Calculated properties

Calculations on Ag4Si (Cmmm) (same cell size and shape as Pd4Si) with r²SCAN+SOC yield a density of states within about 0.2 eV of the Fermi energy of 0.289 states/eV per atom.

With LDA, we obtain for MgNiO2 (P4/mmm) a density of states within about 0.2 eV of the Fermi energy of 0.439 states/eV per atom, an average electron speed at the Fermi level of 4.352 10⁵ m/s and a maximum atom-resolved spin moment of 0.000 μB.

Calculations on HgMg3S2Te2 (R3m) with r2SCAN yield a crystallographic density D_x of 4.339 g/cc, a mean nearest-neighbor separation of 2.579 Å, a cell parameter a of 4.308 Å, a unit-cell edge length c of 42.34 Å and an average distance from the Mg site to its 4 nearest neighbors of 2.607 Å.

With PBEsol, we obtain for CsRb3Pt2H4 (Amm2) an effective mass of electrons of 0.35 m_e.

With r2SCAN, we obtain for Na2LaScSeS3 (Pm) (same cell size and shape as Na2YScSeS3) an ε(0) of 14.8.

Calculations on Ta3Nb4 (I4/mmm) (biaxial ε_∥ = -0.75%, (110) plane) with r2SCAN yield a density of states within about 0.2 eV of the Fermi energy of 1.417 states/eV per atom, a strain-induced change in total energy of 1.570 meV atom⁻¹ and an average in-plane stress (σ_xx + σ_yy)/2 (tensile > 0) of -1.871 GPa.

Calculations on AsF4 (P1) (under an applied pressure of 3 GPa) with rVV10 yield a cell volume per atom of 12.4 A^3/atom.

With GFN1-xTB (tight binding), we obtain for Ga2AlAs3 (P-3m1) (remark: without LO-TO splitting) a highest Γ-point phonon frequency of 225 1/cm.